Relaxed structures from a DFT study of these cases:
- a Si dangling bond (backed by three O) with added F near the interface of SiO2 on Si(110) (model 2)
- a Si dangling bond (backed by three O) near the interface of SiO2 on Si(110) (model 2)

They can include metastable forms and reference structures, such as a clean host or a free molecule. Learned potentials proposed many of the starting structures, and made any amorphous part.

A periodic cell (FH4O73Si153, charge -1), relaxed in r2SCAN:
231
Lattice="10.8886 0 0 0 11.5491 0 0.126 0.4346 30.8014" pbc="T T T"
Si 4.168 6.369 0.42
O 9.457 5.908 0.496
O 9.583 10.411 0.466
O 0.651 4.308 0.555
O 5.848 0.296 0.795
O 5.626 7.01 0.762
H 0.553 7.702 0.803
O 7.505 8.898 1.125
Si 8.483 10.101 1.646
Si 1.353 0.123 1.701
Si 2.737 2.062 1.653
Si 8.203 2.268 1.712
Si 6.806 4.092 1.746
Si 6.807 7.555 1.744
Si 8.396 5.856 1.753
Si 1.498 4.048 1.911
Si 2.617 9.699 1.881
Si 6.989 0.319 1.971
Si 1.32 7.789 2.078
Si 2.784 5.969 2.197
Si 4.142 2.078 3.618
Si 0.052 0.171 3.677
Si 9.589 2.119 3.658
Si 5.497 4.027 3.72
Si 4.176 9.773 3.676
Si 9.576 9.785 3.733
Si 5.538 0.171 3.806
Si 0.098 4 3.804
Si 9.562 5.87 3.796
Si 5.584 7.869 3.777
Si 10.841 7.821 3.906
Si 4.211 5.968 3.985
Si 1.429 0.17 5.606
Si 2.813 2.079 5.605
Si 8.236 2.09 5.621
Si 2.806 9.79 5.624
Si 6.856 0.179 5.735
Si 1.453 3.997 5.719
Si 6.84 3.982 5.667
Si 8.188 5.908 5.688
Si 1.427 7.866 5.729
Si 6.891 7.88 5.708
Si 8.223 9.817 5.667
Si 2.783 5.94 5.816
Si 0.08 0.171 7.556
Si 5.498 0.167 7.642
Si 4.129 2.08 7.582
Si 9.592 2.086 7.561
Si 0.068 4.006 7.623
Si 5.494 3.998 7.612
Si 9.588 5.929 7.59
Si 0.055 7.869 7.626
Si 5.506 7.871 7.616
Si 4.135 9.792 7.586
Si 9.596 9.803 7.586
Si 4.154 5.937 7.699
Si 1.413 0.169 9.502
Si 6.867 0.165 9.55
Si 2.775 2.092 9.523
Si 8.233 2.088 9.499
Si 6.865 4.005 9.536
Si 8.228 5.931 9.516
Si 1.415 7.863 9.541
Si 6.873 7.866 9.528
Si 2.774 9.792 9.518
Si 8.233 9.795 9.518
Si 1.414 4.014 9.561
Si 2.778 5.938 9.598
Si 0.048 0.172 11.426
Si 9.58 2.101 11.431
Si 9.576 5.935 11.448
Si 0.054 7.86 11.45
Si 5.497 7.864 11.443
Si 4.139 9.791 11.447
Si 9.582 9.788 11.45
Si 5.499 0.17 11.464
Si 4.141 2.094 11.458
Si 0.064 4.013 11.494
Si 5.509 4.015 11.482
Si 4.143 5.932 11.51
Si 8.213 2.118 13.35
Si 1.435 7.841 13.348
Si 1.424 11.717 13.334
Si 6.864 0.19 13.377
Si 2.806 2.076 13.408
Si 1.429 3.996 13.436
Si 6.839 4.033 13.44
Si 2.794 5.918 13.444
Si 8.212 5.953 13.367
Si 6.827 7.873 13.374
Si 2.771 9.79 13.372
Si 8.193 9.798 13.361
Si 0.076 7.877 15.24
Si 9.593 9.776 15.245
Si 10.937 11.72 15.232
Si 9.561 2.097 15.264
Si 9.594 5.923 15.267
Si 5.433 7.886 15.283
Si 4.12 9.861 15.307
Si 5.556 11.694 15.327
Si 4.152 2.078 15.368
Si 5.487 4.012 15.414
Si 10.947 4.002 15.363
Si 4.087 5.937 15.427
Si 8.164 5.833 17.128
Si 6.843 7.782 17.14
Si 1.481 8.085 17.108
Si 1.315 0.337 17.203
Si 8.198 1.987 17.183
Si 6.976 11.559 17.229
Si 2.754 2.182 17.287
Si 2.651 6.039 17.343
Si 8.386 9.586 17.251
Si 2.831 9.986 17.288
Si 6.776 3.917 17.416
Si 1.323 4.076 17.383
O 0.119 0.589 18.339
O 9.523 9.297 18.447
Si 9.843 1.651 18.821
Si 10.911 8.485 18.846
Si 9.426 5.796 19.075
Si 5.494 7.762 19.061
Si 5.625 11.808 19.122
O 10.627 6.926 19.21
Si 4.336 9.82 19.174
Si 4.022 1.966 19.272
Si 10.701 3.782 19.251
Si 3.941 5.992 19.308
Si 5.306 4.041 19.412
O 0.845 9.232 20.039
O 9.216 1.004 20.196
O 6.615 7.567 20.247
O 6.605 0.641 20.4
H 3.526 9.789 20.418
Si 7.982 6.769 20.629
O 1.509 11.657 20.889
Si 7.886 1.41 21.031
O 7.786 3.027 20.96
O 8.966 7.967 21.114
Si 2.667 1.244 21.155
Si 0.734 3.72 21.409
Si 6.713 4.176 21.372
Si 0.976 10.188 21.357
O 1.407 5.191 21.462
Si 2.838 5.941 21.452
O 1.887 2.593 21.58
O 7.493 5.589 21.643
O 10.371 10.112 21.996
O 2.546 7.335 22.18
Si 9.088 9.14 22.219
O 7.743 10.038 22.247
O 3.645 0.749 22.346
O 3.85 5.044 22.331
O 2.062 9.759 22.481
O 7.935 1.045 22.59
O 10.595 3.519 22.667
O 6.03 3.855 22.82
Si 2.77 8.528 23.253
Si 7.381 11.238 23.283
Si 4.908 4.8 23.531
O 4.391 8.598 23.491
O 5.793 11.275 23.515
O 9.177 8.316 23.576
Si 4.438 0.589 23.76
O 5.5 6.219 24.005
H 4.814 1.893 24.276
Si 10.93 3.367 24.26
O 1.645 3.57 24.392
Si 5.259 7.721 24.579
O 8.214 11.085 24.643
O 2.093 8.349 24.714
O 10.582 1.887 24.837
O 4.2 4.029 24.761
O 6.74 8.358 24.771
Si 8.337 8.004 24.914
O 3.495 11.38 24.86
O 10.131 4.428 25.159
O 2.508 5.918 25.177
O 8.541 6.45 25.193
Si 2.706 4.346 25.329
Si 2.665 7.363 25.911
O 4.314 7.658 25.92
O 9.087 8.969 25.978
Si 9.609 5.641 26.098
Si 8.706 10.525 26.082
Si 10.267 1.526 26.395
O 10.86 6.519 26.547
Si 3.375 11.457 26.482
O 9.93 11.486 26.558
O 8.94 2.337 26.808
O 3.217 1.446 26.949
O 2.481 3.904 26.862
O 6.516 1.36 27.026
O 2.048 10.678 26.983
O 7.429 10.477 27.051
O 4.777 10.902 27.106
O 6.686 3.819 27.245
O 6.53 6.54 27.216
O 0.644 2.003 27.307
O 8.783 5.158 27.401
H 5.612 6.789 27.365
O 2.036 7.42 27.362
Si 2.17 2.496 27.59
Si 7.533 2.484 27.582
Si 6.245 11.414 27.551
Si 7.232 5.235 27.829
Si 0.328 7.326 27.973
O 0.432 8.958 28.278
F 9.586 7.441 28.375
Si 1.419 10.181 28.409
O 6.458 11.496 29.141
O 7.928 2.415 29.178
O 2.507 2.71 29.171
O 0.586 6.279 29.271
O 2.735 9.998 29.307
O 0.59 11.3 29.257
O 6.97 5.117 29.44
O 9.737 4.217 29.793
O 4.039 0.787 29.94
O 5.14 3.106 29.952
O 10.279 1.702 30.223
Si 3.706 2.357 30.221
Si 9.106 2.801 30.246
O 4.532 5.483 30.338
O 3.509 7.868 30.314
Si 5.393 11.529 30.317
Si 5.833 4.51 30.424
Si 10.61 5.469 30.356
Si 3.506 9.46 30.58
O 5.036 9.987 30.582
Si 10.883 11.821 30.655

A periodic cell (FH4O73Si153, charge -1), relaxed in r2SCAN:
231
Lattice="10.8886 0 0 0 11.5491 0 0.126 0.4346 30.8014" pbc="T T T"
Si 4.169 6.395 0.38
O 0.68 4.43 0.525
O 9.407 5.956 0.472
O 9.526 10.447 0.492
O 5.775 0.27 0.839
O 5.596 7.079 0.759
H 0.565 7.736 0.805
O 7.46 8.942 1.145
Si 2.723 2.08 1.624
Si 1.344 0.124 1.669
Si 8.163 2.298 1.693
Si 6.775 4.13 1.696
Si 8.44 10.138 1.681
Si 8.359 5.89 1.754
Si 6.773 7.592 1.76
Si 1.489 4.076 1.892
Si 2.625 9.716 1.92
Si 6.944 0.352 1.986
Si 1.33 7.798 2.085
Si 2.801 5.974 2.178
Si 4.11 2.11 3.612
Si 9.561 2.135 3.64
Si 0.038 0.192 3.655
Si 5.483 4.05 3.695
Si 4.169 9.802 3.712
Si 9.563 9.804 3.74
Si 5.512 0.209 3.83
Si 0.075 4.016 3.782
Si 9.543 5.892 3.787
Si 5.566 7.891 3.796
Si 10.831 7.837 3.9
Si 4.199 5.986 3.986
Si 1.405 0.193 5.598
Si 2.789 2.104 5.604
Si 8.224 2.11 5.619
Si 2.782 9.812 5.641
Si 6.842 0.203 5.748
Si 1.424 4.017 5.71
Si 6.822 3.999 5.652
Si 8.172 5.923 5.687
Si 1.406 7.885 5.733
Si 6.879 7.897 5.719
Si 8.208 9.838 5.676
Si 2.76 5.957 5.811
Si 0.062 0.189 7.556
Si 4.108 2.099 7.583
Si 9.573 2.105 7.565
Si 0.049 4.024 7.625
Si 5.476 4.014 7.604
Si 9.567 5.945 7.595
Si 0.034 7.885 7.631
Si 5.486 7.887 7.623
Si 4.115 9.81 7.599
Si 9.577 9.822 7.597
Si 5.478 0.186 7.652
Si 4.133 5.952 7.697
Si 1.393 0.184 9.506
Si 2.756 2.107 9.53
Si 8.212 2.104 9.504
Si 6.842 4.02 9.535
Si 8.206 5.945 9.522
Si 1.394 7.877 9.547
Si 6.85 7.88 9.538
Si 2.754 9.806 9.53
Si 8.211 9.81 9.528
Si 6.845 0.182 9.561
Si 1.394 4.029 9.567
Si 2.759 5.952 9.602
Si 10.915 0.184 11.431
Si 9.557 2.114 11.439
Si 5.477 0.183 11.476
Si 4.118 2.106 11.469
Si 5.487 4.027 11.485
Si 10.932 4.025 11.505
Si 4.12 5.943 11.518
Si 9.553 5.946 11.458
Si 5.476 7.875 11.455
Si 10.919 7.871 11.456
Si 4.117 9.803 11.46
Si 9.559 9.8 11.461
Si 1.4 11.727 13.343
Si 6.84 0.2 13.391
Si 2.782 2.086 13.422
Si 8.191 2.128 13.359
Si 6.814 4.041 13.446
Si 8.188 5.961 13.38
Si 1.41 7.85 13.356
Si 6.803 7.881 13.388
Si 2.747 9.798 13.384
Si 8.17 9.807 13.375
Si 1.404 4.005 13.453
Si 2.769 5.927 13.454
Si 10.938 7.882 15.248
Si 10.913 11.727 15.242
Si 9.537 2.104 15.276
Si 9.568 5.927 15.284
Si 5.408 7.891 15.298
Si 9.569 9.783 15.261
Si 4.094 9.866 15.321
Si 5.53 11.701 15.341
Si 4.124 2.084 15.388
Si 5.46 4.018 15.422
Si 10.924 4.009 15.388
Si 4.06 5.942 15.441
Si 8.141 5.836 17.15
Si 1.456 8.083 17.115
Si 1.29 0.34 17.217
Si 8.171 1.991 17.192
Si 6.819 7.783 17.156
Si 6.946 11.564 17.245
Si 2.724 2.187 17.314
Si 8.36 9.588 17.27
Si 2.804 9.986 17.302
Si 6.749 3.921 17.422
Si 1.29 4.079 17.423
Si 2.627 6.039 17.364
O 0.088 0.589 18.345
O 9.497 9.293 18.465
Si 9.812 1.651 18.834
Si 10.889 8.481 18.854
Si 9.4 5.796 19.104
Si 5.478 7.766 19.084
Si 5.586 11.814 19.137
O 10.6 6.927 19.227
Si 4.31 9.819 19.188
Si 3.986 1.976 19.306
Si 10.663 3.774 19.303
Si 3.918 5.999 19.333
Si 5.277 4.042 19.415
O 0.841 9.223 20.036
O 9.18 0.987 20.198
O 6.613 7.589 20.26
O 6.568 0.64 20.413
H 3.502 9.784 20.433
Si 7.962 6.768 20.664
O 7.766 3.021 20.948
O 1.514 11.645 20.883
Si 7.856 1.403 21.037
Si 2.636 1.25 21.203
O 8.952 7.932 21.204
Si 6.686 4.161 21.365
Si 0.959 10.185 21.351
Si 0.671 3.709 21.488
O 1.376 5.163 21.456
Si 2.796 5.922 21.472
O 1.813 2.564 21.649
O 7.445 5.579 21.648
O 10.344 10.142 21.954
O 2.484 7.309 22.206
Si 9.084 9.16 22.248
O 7.725 10.044 22.231
O 3.811 5.026 22.348
O 3.61 0.741 22.395
O 2.021 9.746 22.496
O 7.899 1.05 22.598
O 10.542 3.546 22.757
O 5.997 3.821 22.804
Si 2.748 8.517 23.245
Si 7.368 11.229 23.285
O 4.379 8.577 23.416
Si 4.895 4.78 23.525
O 5.78 11.264 23.541
O 9.233 8.459 23.66
Si 4.417 0.56 23.801
O 5.497 6.205 23.969
H 4.777 1.858 24.341
Si 10.899 3.364 24.351
O 1.62 3.614 24.414
F 10.702 6.138 24.399
Si 5.296 7.73 24.486
O 6.749 8.402 24.641
O 8.236 11.073 24.622
O 10.655 1.814 24.83
O 4.202 4.004 24.763
O 2.15 8.362 24.752
Si 8.32 8.012 24.911
O 3.494 11.322 24.906
O 2.594 5.919 25.243
O 8.457 6.461 25.186
Si 2.715 4.334 25.34
O 10.077 4.172 25.48
Si 9.833 5.782 25.821
Si 2.814 7.375 25.876
O 4.418 7.711 25.869
O 8.953 8.944 26.084
Si 8.714 10.533 26.071
Si 10.297 1.445 26.372
Si 3.363 11.426 26.524
O 10.039 11.379 26.494
O 10.902 6.737 26.646
O 8.897 2.098 26.806
O 2.47 3.89 26.873
O 3.17 1.418 26.958
O 2.05 10.616 27.044
O 7.454 10.683 27.047
O 6.358 1.512 27.133
O 6.931 3.943 27.108
O 6.603 6.648 27.234
O 4.775 10.927 27.178
O 0.623 1.968 27.339
O 8.985 5.483 27.372
O 2.318 7.407 27.416
H 5.694 6.798 27.501
Si 2.14 2.483 27.596
Si 7.548 2.53 27.553
Si 6.227 11.525 27.59
Si 7.444 5.361 27.738
Si 0.747 7.299 27.922
O 0.417 8.85 28.286
Si 1.319 10.174 28.436
O 7.931 2.477 29.159
O 2.488 2.728 29.173
O 0.38 11.247 29.202
O 6.489 11.537 29.181
O 0.442 6.402 29.253
O 7.043 5.146 29.351
O 2.551 10.046 29.45
O 9.755 4.238 29.799
O 4.046 0.83 29.904
O 5.139 3.169 29.904
O 10.277 1.735 30.249
Si 3.719 2.4 30.195
Si 9.094 2.828 30.239
O 4.591 5.574 30.225
Si 5.879 4.576 30.315
O 3.459 7.894 30.31
Si 5.377 11.548 30.31
Si 10.569 5.511 30.362
O 4.985 10.004 30.495
Si 3.464 9.483 30.615
Si 10.827 11.823 30.645

A periodic cell (FH4O73Si153, charge -1), relaxed in r2SCAN:
231
Lattice="10.8886 0 0 0 11.5491 0 0.126 0.4346 30.8014" pbc="T T T"
Si 4.109 6.538 0.333
O 9.391 6.037 0.408
O 0.752 4.638 0.456
O 5.55 7.198 0.722
O 9.368 10.716 0.721
H 0.508 7.796 0.822
O 5.727 0.201 0.94
O 7.391 9.061 1.217
Si 1.309 0.199 1.738
Si 2.68 2.159 1.693
Si 8.173 2.323 1.709
Si 6.836 4.214 1.728
Si 8.369 6.005 1.717
Si 6.727 7.669 1.746
Si 2.61 9.807 1.825
Si 1.486 4.202 1.853
Si 8.335 10.235 1.861
Si 6.859 0.436 2.098
Si 1.304 7.909 2.077
Si 2.787 6.099 2.167
Si 0.019 0.244 3.714
Si 4.061 2.202 3.664
Si 9.548 2.187 3.665
Si 0.051 4.088 3.744
Si 5.479 4.116 3.698
Si 4.131 9.857 3.666
Si 9.535 5.975 3.765
Si 5.544 7.953 3.798
Si 9.545 9.854 3.832
Si 5.424 0.292 3.901
Si 10.833 7.906 3.916
Si 4.186 6.052 3.976
Si 1.393 0.239 5.632
Si 2.748 2.171 5.64
Si 8.202 2.16 5.633
Si 2.77 9.856 5.622
Si 1.384 4.079 5.698
Si 6.808 4.053 5.657
Si 8.159 5.978 5.67
Si 1.401 7.932 5.743
Si 6.857 7.943 5.724
Si 8.176 9.885 5.732
Si 6.813 0.257 5.775
Si 2.746 5.999 5.804
Si 0.045 0.221 7.577
Si 4.087 2.14 7.599
Si 9.556 2.137 7.572
Si 5.461 4.05 7.606
Si 10.91 4.064 7.621
Si 9.545 5.983 7.587
Si 5.465 7.915 7.624
Si 10.907 7.917 7.632
Si 4.1 9.842 7.586
Si 9.56 9.855 7.629
Si 5.454 0.223 7.672
Si 4.113 5.981 7.694
Si 1.38 0.2 9.515
Si 2.736 2.128 9.538
Si 8.197 2.12 9.507
Si 6.83 4.037 9.53
Si 8.188 5.965 9.513
Si 1.38 7.894 9.543
Si 6.831 7.896 9.539
Si 2.74 9.822 9.519
Si 8.19 9.825 9.547
Si 6.828 0.2 9.571
Si 1.373 4.048 9.563
Si 2.741 5.967 9.597
Si 10.9 0.184 11.432
Si 9.545 2.114 11.438
Si 9.539 5.949 11.443
Si 10.905 7.872 11.447
Si 4.105 9.803 11.449
Si 5.461 0.185 11.478
Si 4.103 2.109 11.468
Si 5.474 4.026 11.473
Si 10.915 4.027 11.503
Si 4.107 5.941 11.509
Si 5.46 7.874 11.455
Si 9.544 9.8 11.469
Si 1.401 7.833 13.336
Si 1.389 11.709 13.335
Si 2.765 2.071 13.415
Si 8.182 2.111 13.356
Si 6.808 4.025 13.424
Si 2.756 5.908 13.44
Si 8.178 5.946 13.362
Si 6.79 7.864 13.387
Si 2.735 9.782 13.369
Si 8.155 9.79 13.377
Si 6.828 11.735 13.387
Si 1.388 3.988 13.453
Si 10.932 7.847 15.224
Si 10.909 11.689 15.232
Si 9.534 2.066 15.27
Si 9.563 5.894 15.259
Si 5.391 7.86 15.293
Si 9.562 9.747 15.254
Si 4.083 9.835 15.305
Si 5.513 11.672 15.327
Si 4.111 2.057 15.372
Si 5.452 3.984 15.385
Si 10.915 3.973 15.397
Si 4.049 5.905 15.42
Si 8.122 5.796 17.105
Si 1.46 8.032 17.081
Si 1.294 0.292 17.198
Si 8.171 1.929 17.184
Si 6.797 7.736 17.154
Si 6.935 11.511 17.221
Si 2.72 2.142 17.3
Si 2.621 5.981 17.342
Si 8.345 9.536 17.253
Si 2.803 9.934 17.289
Si 6.757 3.864 17.363
Si 1.27 4.026 17.448
O 0.096 0.542 18.327
O 9.477 9.233 18.455
Si 9.804 1.571 18.834
Si 10.881 8.424 18.802
Si 9.381 5.751 19.047
Si 5.484 7.696 19.107
Si 5.593 11.731 19.12
O 10.589 6.873 19.187
Si 4.307 9.749 19.18
Si 3.998 1.899 19.277
Si 10.592 3.719 19.326
Si 5.301 3.954 19.332
Si 3.925 5.907 19.301
O 0.837 9.171 19.977
O 9.214 0.848 20.191
O 6.632 7.519 20.28
O 6.594 0.526 20.39
H 3.496 9.747 20.421
Si 7.974 6.669 20.645
O 1.487 11.6 20.841
O 7.831 2.863 20.947
Si 7.891 1.243 21.043
Si 2.591 1.23 21.148
Si 6.737 4.023 21.242
O 8.998 7.744 21.299
Si 0.953 10.13 21.287
Si 2.736 5.781 21.399
O 1.754 2.555 21.501
Si 0.588 3.666 21.525
O 1.246 5.15 21.472
O 7.493 5.429 21.582
O 10.348 10.048 21.915
O 2.554 7.192 22.132
O 3.662 4.736 22.222
O 7.735 9.845 22.196
Si 9.131 9.039 22.256
O 3.461 0.835 22.438
O 2.028 9.659 22.402
O 7.919 0.822 22.599
O 5.971 3.664 22.626
O 10.663 3.427 22.934
Si 2.768 8.438 23.134
O 5.598 11.111 23.079
Si 7.194 11.023 23.168
Si 4.851 4.607 23.307
O 4.391 8.548 23.289
O 5.367 6.091 23.603
Si 4.462 0.556 23.684
O 9.345 8.436 23.726
H 5.121 1.772 24.131
Si 5.27 7.563 24.244
O 6.797 8.028 24.297
Si 0.206 3.234 24.512
O 1.813 3.43 24.567
O 2.17 8.244 24.63
O 4.358 3.921 24.666
O 7.583 10.772 24.704
Si 8.317 7.757 24.776
O 3.665 11.443 24.921
O 8.735 6.229 24.983
O 2.603 5.812 25.14
O 10.831 1.767 25.15
Si 2.938 4.262 25.357
O 10.36 4.334 25.456
O 4.475 7.54 25.682
F 9.864 10.756 25.698
Si 2.848 7.285 25.764
Si 8.421 10.21 25.963
Si 9.77 5.682 26.113
O 8.517 8.612 26.119
O 10.922 6.747 26.468
Si 3.49 11.387 26.546
Si 10.765 1.521 26.788
O 3.051 3.932 26.921
O 2.33 10.358 26.886
O 6.567 6.398 26.965
O 3.153 1.332 27.128
O 6.611 1.451 27.131
O 9.215 1.872 27.099
O 7.25 3.808 27.071
H 5.649 6.642 27.105
O 4.963 10.953 27.153
O 2.335 7.32 27.291
O 7.687 10.655 27.296
O 0.839 2.677 27.438
O 0.41 11.721 27.426
O 8.961 5.577 27.517
Si 7.804 2.406 27.645
Si 2.43 2.656 27.704
Si 7.389 5.264 27.749
Si 6.379 11.508 27.676
Si 0.759 7.404 27.776
O 0.43 8.953 27.958
Si 1.179 10.424 28.202
O 0.355 6.506 29.102
O 2.517 10.253 29.239
O 7.994 2.507 29.266
O 2.692 2.934 29.277
O 6.966 5.18 29.315
O 6.535 11.617 29.274
O 0.257 10.783 29.622
O 9.814 4.268 29.837
O 4.08 0.914 29.973
O 5.244 3.211 30.104
O 10.386 1.717 30.168
O 3.372 7.994 30.226
Si 3.808 2.468 30.35
Si 9.216 2.825 30.293
Si 10.584 5.62 30.299
O 4.576 5.65 30.269
Si 5.878 4.676 30.411
Si 3.341 9.618 30.42
O 4.91 10.038 30.386
Si 5.372 11.568 30.354
Si 10.781 11.794 30.763

A periodic cell (FH4O73Si153, charge -1), relaxed in HSE06:
231
Lattice="10.8886 0 0 0 11.5491 0 0.126 0.4346 30.8014" pbc="T T T"
O 9.462 5.901 0.518
Si 4.183 6.385 0.452
O 9.598 10.402 0.501
O 0.675 4.337 0.573
O 5.899 0.317 0.792
O 5.642 7.012 0.799
H 0.567 7.705 0.838
O 7.521 8.899 1.176
Si 1.357 0.123 1.728
Si 2.735 2.064 1.666
Si 8.21 2.275 1.742
Si 8.499 10.102 1.68
Si 6.813 4.098 1.768
Si 8.405 5.855 1.776
Si 6.821 7.555 1.779
Si 1.508 4.058 1.93
Si 2.618 9.703 1.925
Si 7.007 0.323 1.993
Si 1.331 7.788 2.114
Si 2.797 5.974 2.226
Si 4.145 2.081 3.627
Si 0.058 0.178 3.7
Si 9.598 2.127 3.679
Si 5.502 4.028 3.738
Si 4.184 9.775 3.705
Si 5.541 0.175 3.815
Si 0.107 4.005 3.822
Si 9.57 5.872 3.817
Si 5.59 7.87 3.802
Si 9.59 9.79 3.76
Si 10.847 7.822 3.933
Si 4.221 5.969 4.012
Si 1.436 0.175 5.621
Si 2.82 2.083 5.614
Si 8.241 2.094 5.634
Si 2.809 9.794 5.642
Si 6.86 0.185 5.742
Si 1.461 4 5.732
Si 6.844 3.984 5.68
Si 8.19 5.909 5.702
Si 1.434 7.87 5.748
Si 6.899 7.883 5.726
Si 8.226 9.823 5.682
Si 2.787 5.943 5.833
Si 0.084 0.175 7.564
Si 5.5 0.172 7.647
Si 4.134 2.084 7.588
Si 9.596 2.089 7.569
Si 0.071 4.008 7.629
Si 5.496 4.001 7.619
Si 9.592 5.931 7.597
Si 0.056 7.872 7.635
Si 5.508 7.875 7.625
Si 4.139 9.796 7.597
Si 9.6 9.808 7.595
Si 4.159 5.941 7.71
Si 1.415 0.172 9.505
Si 6.869 0.169 9.55
Si 2.776 2.095 9.524
Si 8.233 2.092 9.499
Si 6.867 4.009 9.537
Si 8.229 5.934 9.516
Si 1.416 7.867 9.545
Si 6.875 7.869 9.531
Si 2.774 9.796 9.521
Si 8.233 9.798 9.519
Si 1.416 4.018 9.563
Si 2.777 5.941 9.602
Si 10.934 0.176 11.421
Si 9.58 2.105 11.426
Si 9.576 5.938 11.443
Si 0.051 7.862 11.446
Si 5.495 7.866 11.438
Si 4.139 9.794 11.443
Si 9.582 9.791 11.446
Si 5.496 0.174 11.457
Si 4.141 2.097 11.454
Si 0.063 4.017 11.49
Si 5.507 4.018 11.476
Si 4.144 5.935 11.507
Si 8.208 2.122 13.336
Si 1.433 7.842 13.338
Si 8.187 9.8 13.348
Si 1.421 11.72 13.323
Si 6.861 0.194 13.364
Si 2.802 2.078 13.398
Si 1.427 3.998 13.427
Si 6.836 4.036 13.43
Si 2.79 5.92 13.434
Si 8.208 5.956 13.356
Si 6.824 7.875 13.364
Si 2.766 9.792 13.359
Si 9.557 2.101 15.244
Si 0.07 7.878 15.225
Si 9.591 9.777 15.224
Si 10.929 11.723 15.213
Si 9.59 5.922 15.25
Si 5.424 7.889 15.264
Si 4.113 9.864 15.288
Si 5.548 11.698 15.306
Si 4.147 2.081 15.354
Si 5.478 4.014 15.396
Si 10.943 4.003 15.35
Si 4.081 5.939 15.413
Si 8.148 5.827 17.099
Si 6.839 7.78 17.113
Si 1.475 8.09 17.091
Si 1.307 0.348 17.18
Si 8.189 1.989 17.155
Si 8.379 9.586 17.222
Si 6.97 11.559 17.198
Si 2.749 2.187 17.272
Si 2.64 6.041 17.322
Si 2.821 9.993 17.261
Si 6.762 3.912 17.393
Si 1.315 4.079 17.37
O 0.116 0.614 18.312
O 9.516 9.304 18.414
Si 9.832 1.664 18.793
Si 10.896 8.489 18.821
Si 9.407 5.8 19.045
Si 5.485 7.759 19.026
Si 4.328 9.819 19.136
Si 5.617 11.805 19.088
Si 10.684 3.793 19.234
O 10.601 6.931 19.167
Si 4.008 1.955 19.261
Si 3.938 5.988 19.278
Si 5.291 4.031 19.385
O 0.825 9.225 20.021
O 9.206 1.015 20.163
O 6.598 7.564 20.214
O 6.602 0.626 20.36
H 3.522 9.791 20.381
Si 7.962 6.767 20.598
O 7.761 3.017 20.928
O 1.503 11.63 20.886
Si 7.872 1.403 20.996
O 8.941 7.964 21.087
Si 2.645 1.228 21.151
Si 6.696 4.17 21.343
Si 0.965 10.162 21.349
Si 0.719 3.719 21.393
O 1.423 5.172 21.419
Si 2.845 5.931 21.423
O 1.846 2.569 21.55
O 7.474 5.581 21.599
O 10.364 10.081 21.993
O 2.542 7.313 22.164
Si 9.073 9.121 22.205
O 7.739 10.031 22.243
O 3.866 5.044 22.296
O 3.614 0.753 22.354
O 2.051 9.726 22.465
O 7.921 1.037 22.553
O 10.592 3.549 22.663
O 6.028 3.854 22.796
Si 2.76 8.5 23.241
Si 7.365 11.24 23.259
Si 4.905 4.793 23.508
O 9.147 8.277 23.547
O 4.378 8.572 23.482
O 5.776 11.278 23.477
Si 4.424 0.583 23.755
O 5.489 6.204 24.003
H 4.807 1.884 24.273
Si 10.915 3.393 24.256
O 1.628 3.581 24.392
Si 5.247 7.706 24.573
O 8.181 11.107 24.628
O 4.189 4.01 24.723
O 2.086 8.321 24.701
O 10.565 1.915 24.832
O 6.725 8.344 24.765
Si 8.322 8.002 24.9
O 3.501 11.371 24.869
O 10.115 4.448 25.157
O 2.52 5.903 25.183
O 8.531 6.461 25.218
Si 2.709 4.333 25.319
Si 2.662 7.349 25.905
O 4.307 7.651 25.913
O 9.084 8.992 25.929
Si 9.602 5.652 26.112
Si 8.703 10.543 26.052
Si 10.275 1.534 26.387
Si 3.392 11.444 26.49
O 9.933 11.495 26.517
O 10.861 6.516 26.559
O 8.959 2.338 26.84
O 2.506 3.881 26.849
O 3.231 1.429 26.955
O 7.45 10.486 27.049
O 2.078 10.665 27.018
O 6.537 1.357 27.064
O 4.801 10.899 27.099
O 6.512 6.524 27.242
O 0.664 1.991 27.291
O 6.704 3.809 27.273
O 8.782 5.171 27.419
H 5.595 6.764 27.389
O 2.034 7.408 27.354
Si 2.188 2.482 27.586
Si 7.554 2.48 27.613
Si 6.261 11.406 27.562
Si 7.233 5.231 27.851
Si 0.337 7.328 27.98
O 0.48 8.946 28.325
F 9.599 7.482 28.356
Si 1.446 10.181 28.447
O 7.946 2.41 29.207
O 2.524 2.699 29.165
O 6.46 11.454 29.151
O 0.567 6.277 29.277
O 0.596 11.292 29.284
O 2.756 10.024 29.357
O 6.974 5.115 29.46
O 9.755 4.205 29.831
O 4.068 0.8 29.965
O 5.134 3.13 29.985
Si 3.711 2.363 30.233
O 10.282 1.69 30.266
Si 9.117 2.794 30.279
Si 5.415 11.535 30.34
Si 5.837 4.526 30.448
O 4.546 5.506 30.364
Si 10.617 5.469 30.378
O 3.526 7.89 30.355
Si 3.518 9.478 30.63
O 5.043 10.009 30.654
Si 10.891 11.809 30.682
